Crystal, Space group, Case, Method, Ionization potential [eV]
monoclinic B3AlP2As2, Cm, "(010) surface, 6.8 Å slab", PBE, 5.16
zinc-blende magnesium selenide, F-43m, "(110) surface, 16.8 Å slab", PBEsol, 6.30